Simulation summary

Within DFT-HSE06, an O vacancy with added 2 H near the interface of amorphous Al2O3 on amorphous SiO2 (0.5 Å into the amorphous SiO2 from interface 1) (remark: one site in one model; includes a wider rearrangement of the stack; not checked against measurements) is found to have a BE (positive if bound) vs. 2 separate interstitial H 4.3 Å into a-SiO2, E_F at the a-Al2O3 gap centre of 0.71 eV.